Computed values

| formula | space group | functional | ΔE_f [eV/atom] |
|---|---|---|---|
| Si4BC4S | P3m1 | r²SCAN+rVV10 | -0.34 |
| CsAlF4 | #121 | DFT-PBE | -3.31 |